O8Se2Sn (C2/c, monoclinic); Boltzmann equation in r²SCAN+rVV10; share of the lattice thermal conductivity that is tunnelling between modes at 300 K by the Boltzmann equation in r2SCAN 10.04 %; ratio of the best direction's lattice thermal conductivity to the worst's at 300 K by the Boltzmann equation in r2SCAN 4.11; lattice thermal conductivity in its worst direction at 300 K by the Boltzmann equation in r2SCAN 0.88 W/(m K); mean width of the phonons, as a share of their frequency, at 300 K by the Boltzmann equation in r2SCAN 2.43 %; mean lattice thermal conductivity in r2SCAN with dispersion forces at 300 K 1.89 W/(m K)
CGa3N3Si (Pm, monoclinic); Boltzmann equation in r²SCAN; share of the lattice thermal conductivity that is tunnelling between modes at 300 K by the Boltzmann equation in r2SCAN 0.06 %; ratio of the best direction's lattice thermal conductivity to the worst's at 300 K by the Boltzmann equation in r2SCAN 1.26; lattice thermal conductivity in its worst direction at 300 K by the Boltzmann equation in r2SCAN 120.88 W/(m K); mean width of the phonons, as a share of their frequency, at 300 K by the Boltzmann equation in r2SCAN 0.29 %; mean lattice thermal conductivity in r2SCAN at 300 K 133.3 W/(m K)
O6Pb2SbY (C2/c, monoclinic); Boltzmann equation in r²SCAN; share of the lattice thermal conductivity that is tunnelling between modes at 300 K by the Boltzmann equation in r2SCAN 33.82 %; ratio of the best direction's lattice thermal conductivity to the worst's at 300 K by the Boltzmann equation in r2SCAN 1.25; lattice thermal conductivity in r2SCAN at 300 K in the worst direction 1.26 W/(m K); mean width of the phonons, as a share of their frequency, at 300 K by the Boltzmann equation in r2SCAN 5.23 %; mean lattice thermal conductivity at 300 K by the Boltzmann equation in r2SCAN 1.41 W/(m K)
Ge4O9Sr (P321, trigonal); Boltzmann equation in r²SCAN; share of the lattice thermal conductivity that is tunnelling between modes at 300 K by the Boltzmann equation in r2SCAN 29.02 %; mean width of the phonons, as a share of their frequency, at 300 K by the Boltzmann equation in r2SCAN 2.13 %
Ga2MgN4Si (I-42m, tetragonal); Boltzmann equation in r²SCAN; share of the lattice thermal conductivity that is tunnelling between modes at 300 K by the Boltzmann equation in r2SCAN 0.16 %; ratio of the best direction's lattice thermal conductivity to the worst's at 300 K by the Boltzmann equation in r2SCAN 1.10; lattice thermal conductivity in r2SCAN at 300 K in the worst direction 81.0 W/(m K); mean width of the phonons, as a share of their frequency, at 300 K by the Boltzmann equation in r2SCAN 0.37 %; mean lattice thermal conductivity at 300 K by the Boltzmann equation in r2SCAN 86.24 W/(m K)
Cu2MgSnTe4 (I-42m, tetragonal); Boltzmann equation in r²SCAN; share of the lattice thermal conductivity that is tunnelling between modes at 300 K by the Boltzmann equation in r2SCAN 1.20 %; ratio of the best direction's lattice thermal conductivity to the worst's at 300 K by the Boltzmann equation in r2SCAN 1.20; lattice thermal conductivity in its worst direction at 300 K by the Boltzmann equation in r2SCAN 5.32 W/(m K); mean width of the phonons, as a share of their frequency, at 300 K by the Boltzmann equation in r2SCAN 1.59 %; mean lattice thermal conductivity in r2SCAN at 300 K 6.02 W/(m K)
PdSe (P42/mmc); Boltzmann equation in r²SCAN; share of the lattice thermal conductivity that is tunnelling between modes at 300 K by the Boltzmann equation in r2SCAN 0.55 %; mean width of the phonons, as a share of their frequency, at 300 K by the Boltzmann equation in r2SCAN 0.71 %
As4Be2GeSi (I-4, tetragonal); Boltzmann equation in r²SCAN; share of the lattice thermal conductivity that is tunnelling between modes at 300 K by the Boltzmann equation in r2SCAN 0.08 %; ratio of the best direction's lattice thermal conductivity to the worst's at 300 K by the Boltzmann equation in r2SCAN 1.05; lattice thermal conductivity in its worst direction at 300 K by the Boltzmann equation in r2SCAN 56.20 W/(m K); mean width of the phonons, as a share of their frequency, at 300 K by the Boltzmann equation in r2SCAN 0.27 %; mean lattice thermal conductivity in r2SCAN at 300 K 58.2 W/(m K)
Cd3MgSe4 (P-43m, cubic); Boltzmann equation in r²SCAN+rVV10; share of the lattice thermal conductivity that is tunnelling between modes at 300 K by the Boltzmann equation in r2SCAN 3.00 %; ratio of the best direction's lattice thermal conductivity to the worst's at 300 K by the Boltzmann equation in r2SCAN 1.00; lattice thermal conductivity in its worst direction at 300 K by the Boltzmann equation in r2SCAN 4.73 W/(m K); mean width of the phonons, as a share of their frequency, at 300 K by the Boltzmann equation in r2SCAN 1.90 %; mean lattice thermal conductivity in r2SCAN with dispersion forces at 300 K 4.73 W/(m K)
KPt2Se3 (R-3m); Boltzmann equation in r²SCAN+rVV10; share of the lattice thermal conductivity that is tunnelling between modes at 300 K by the Boltzmann equation in r2SCAN 2.83 %; ratio of the best direction's lattice thermal conductivity to the worst's at 300 K by the Boltzmann equation in r2SCAN 4.99; lattice thermal conductivity in its worst direction at 300 K by the Boltzmann equation in r2SCAN 1.00 W/(m K); mean width of the phonons, as a share of their frequency, at 300 K by the Boltzmann equation in r2SCAN 1.13 %; mean lattice thermal conductivity at 300 K by the Boltzmann equation in r2SCAN 3.65 W/(m K)
inverse spinel O4SnZn2 (Imma, orthorhombic); Boltzmann equation in r²SCAN+rVV10; share of the lattice thermal conductivity that is tunnelling between modes at 300 K by the Boltzmann equation in r2SCAN 3.00 %; ratio of the best direction's lattice thermal conductivity to the worst's at 300 K by the Boltzmann equation in r2SCAN 1.30; lattice thermal conductivity in its worst direction at 300 K by the Boltzmann equation in r2SCAN 12.54 W/(m K); mean width of the phonons, as a share of their frequency, at 300 K by the Boltzmann equation in r2SCAN 2.00 %; mean lattice thermal conductivity at 300 K by the Boltzmann equation in r2SCAN 14.09 W/(m K)
pyrochlore Lu2O7Sn2; Boltzmann equation in r²SCAN; share of the lattice thermal conductivity that is tunnelling between modes at 300 K by the Boltzmann equation in r2SCAN 25.83 %; ratio of the best direction's lattice thermal conductivity to the worst's at 300 K by the Boltzmann equation in r2SCAN 1.00; lattice thermal conductivity in r2SCAN at 300 K in the worst direction 2.27 W/(m K); mean width of the phonons, as a share of their frequency, at 300 K by the Boltzmann equation in r2SCAN 5.19 %; mean lattice thermal conductivity at 300 K by the Boltzmann equation in r2SCAN 2.27 W/(m K)